Crystal; Symmetry; Case; Theory; Result
GaBNP; P3m1; (11-20) facet, 6.4 Å film; LDA; ionization potential (IP) 5.59 eV
Sn2Si5C; Cm; -; r²SCAN; average DOS within approximately ±0.2 eV of the Fermi level 0.030 states/eV per atom
Cs2ZrCl4Br2; C2/m; (100) surface, 12.8 Å film; HSE06; calculated direct gap E_g,dir 4.572 eV
yttrium silver selenide (YAgSe2); P-42_1m; -; r²SCAN; "a 6.777 Å; lattice constant c 4.284 Å"